Simulation summary

With VASP (PBE, half hole), we obtain for the NH-bridged Si dimer with F on the left atom and NH2 on the right at −1% applied strain a N 1s shift of -0.36 eV.
Calculations on NC–Si(O)–NH–Si–Cl dimers at +1% strain with r²SCAN ΔSCF with a full core hole yield a N 1s shift of -0.88 eV, a Si 2p shift of the left atom of 1.74 eV and a Si 2p shift of the right atom of 1.41 eV.
Calculations on the H2N-Si-Si-H surface dimer (ε = +1.5%) with Quantum ESPRESSO (PBE, equivalent core) yield a N 1s shift of -0.10 eV, a Si 2p shift of the left atom of 0.64 eV and a Si 2p shift of the right atom of 0.19 eV.
With VASP (PBE, initial state), we obtain for the NC–Si–S–Si–F surface dimer under −2% strain a N 1s shift of -0.89 eV and a Si 2p shift of the right atom of 0.84 eV.